Simulation summary

KRbCs2Cl4 [P2/m] by DFT-PBEsol (remark: doubtful) → hole effective mass (harmonic mean over directions) 1.841 mₑ
CrSbF6 [R-3] by DFT-PBEsol (remark: doubtful) → hole effective mass (harmonic mean over directions) 4.102 mₑ
MgNa2H4 [I4/mmm] by WC (remark: doubtful) → hole effective mass (harmonic mean over directions) 0.969 mₑ
Ga3In2P4Sb [Cm] by HSEsol → hole effective mass (harmonic mean over directions) 0.191 mₑ, E_mix (ref. In5P4Sb and Ga5P4Sb, both Cm) 8.658 meV atom⁻¹
B2CTe [I-42d] by HLE16 → hole effective mass (harmonic mean over directions) 0.426 mₑ
CdCu2Cl4 [P-42m] by GFN1-xTB (tight binding) (remark: doubtful) → hole effective mass (harmonic mean over directions) 4.509 mₑ
GaAlBaB2O7 [R3] by PBEsol+D3(BJ) (remark: doubtful) → hole effective mass (harmonic mean over directions) 5.911 mₑ
HfSn4S4Se6 [P3m1] by rVV10 → hole effective mass (harmonic mean over directions) 0.699 mₑ, G_Hill 18.87 GPa, VRH Young's modulus 48.04 GPa, elastic tensor component C11 105.0 GPa, elastic tensor component C12 28.94 GPa